[r2SCAN] Ca3CdO4 (R-3m): formation energy = -2.74 eV/atom
[r2SCAN, from the Fermi surface] Sc2GeN (P63/mmc): average plasma frequency = 4.04 eV
[r2SCAN] Cs2Rh2AlAs2Te2 (P-4m2): theoretical bandgap = 0.00 eV
[r2SCAN+rVV10] KNaCu6S4 (C2/m): max. AOFM for longitudinal acoustic waves = 71.67 10⁻¹⁵ s³/kg, maximum Brillouin figure of merit n⁷p²/(ρv) = 2207 10⁻⁹ m² s/kg, pressure dependence of the mean index of refraction d⟨n⟩/dP = 18.38 10⁻³ per GPa, maximum stress-optic constant C = 40.35 per TPa
[r2SCAN] O3-NaTiO2: shear modulus = 85 GPa, elastic modulus (E) = 209 GPa
[r2SCAN] Ti2V2AlC3 (P63/mmc): V/N = 11.1 Å³ per atom
[r2SCAN+rVV10] (SF3)(BF4) (P213): D_calc = 2.44 g cm⁻³, energy relative to the most stable decomposition products = 19 meV per atom, E_coh = 4.06 eV/atom
[r2SCAN+rVV10] Ir2AlGe2 (P3m1): formation energy = -0.42 eV/atom
[Boltzmann equation in PET-MAD, on a structure that the potential relaxed and DFT didn't] CaAl2Si2As2 (R-3m), temperature: 300: direction-averaged lattice thermal conductivity at 300 K from the phonon BTE with a machine-learning interatomic potential = 17.48 W m⁻¹ K⁻¹, MLIP-BTE lattice thermal conductivity κ_L in the best-conducting direction at 300 K = 20.19 W m⁻¹ K⁻¹, lattice thermal conductivity along the least conductive direction at 300 K (BTE, machine-learned potential) = 12.07 W m⁻¹ K⁻¹, κ_L,max/κ_L,min at 300 K (MLIP, BTE) = 1.67, direction-averaged LTC in the isotopically pure limit at 300 K (MLP-based phonon BTE) = 17.75 W m⁻¹ K⁻¹, average phonon broadening relative to mode frequency at 300 K from the BTE with a machine-learning force field = 0.60 %
[r2SCAN+U] WMoO2(OH)2 (P-1): maximum local moment m_max = 1.75 Bohr magnetons, volume magnetization μ_0M = 0.00 T, energy gain of the FM state over the most stable alternative spin configuration = -25 meV per magnetic atom
[r2SCAN] RuVO4 (Cmmm): formation energy = -1.88 eV/atom
[r2SCAN] Ga2Se5 (Pnnm), (010) slab (remark: may be polar): surface energy γ = 0.65 J m-2
[HSE06, on the structure from r2SCAN] two-layer pseudowollastonite (CaSiO3) (C2/c): ion-clamped dielectric constant from the HSE06 hybrid functional = 2.63
[G0W0 with spin-orbit coupling] AgRhS2 (P3m1): theoretical bandgap = 1.10 eV
[r2SCANh] LiTiOF3 (Pc): ε_s = 29.7
[r2SCAN with the gap of HSE06, with independent particles] Y2TaIr2PtSb3 (I-4m2): extinction coefficient k of the film at 365 nm = 2.82, thin-film refractive index (n) at λ = 365 nm = 3.61
[HSE06 with independent particles] AgMg2InTe4 (I-42m): electronic dielectric constant ε_∞ (HSE06, IPA) = 6.25, optical absorption coefficient at 248 nm (HSE06 bands) = 76.68 per μm
[r2SCAN] Bi7Ga2O11 (Aem2), wavelength: 555, thickness: 200: minimum plasma frequency over polarization directions = 0.02 eV, ratio of the second-largest to the largest principal plasma energy = 1, width of the transparency window above the lowest plasmon = 0.09 eV, reflectance R at λ = 555 nm = 23 %, plasmonic figure of merit −ε′/ε″ at 555 nm = 0.00, lightness index L* = 55
[r2SCAN+rVV10] TmS2 (P4/nmm), (001) slab: surface energy γ = 0.77 J m-2
[r2SCAN+rVV10] Te5S (C2), temperature: 300: lattice thermal conductivity along the c axis at 300 K (BTE, r2SCAN) = 1.88 W m⁻¹ K⁻¹
[r2SCANh] SrCaHgGe (P4/nmm): net spin moment = 0.00 μB per atom
[r2SCAN] InAsS4 (I-4): V/N = 26.4 Å³ per atom
[r2SCAN] FeRu3Si4 (R-3m): net spin moment = 0.00 μB per atom
[r2SCAN+rVV10] LiSi2As3 (Cmc21): bulk modulus K = 58 GPa